First-principles data

| crystal | space group | theory | remark | formation enthalpy [eV/atom] |
|---|---|---|---|---|
| Zr4TiN5 | R-3m | RPBE | doubtful: it includes the strain energy of another functional's geometry | -1.73 |
| monoclinic Nb2TaHfN4 | P2/m | RPBE | doubtful: it includes the strain energy of another functional's geometry | -0.95 |